BaPtAuAsSb [P4/nmm, tetragonal] by PET-OMat-S (machine-learned potential) => highest Gamma-point phonon wavenumber of the calculated cell 178.5 cm^-1
Cs2ScCoBr6 [P-3m1, trigonal], point defect Va_Cs⁰, 30-atom cell by PBEsol => cell spin magnetic moment 7 Bohr magnetons, highest spin magnetic moment among all atomic sites 2.042 Bohr magnetons